Simulation summary

Ruddlesden-Popper Sr3Ti2O7, stress-free, space group I4/mmm, the ideal Ruddlesden-Popper cell's axes a ≤ b by PBEsol (remark: the same calculation in r2SCAN+rVV10 missed its lab check) → soft-mode fraction of the ionic dielectric constant along a 0.55, fractional soft-mode contribution to ε_ion along b 0.55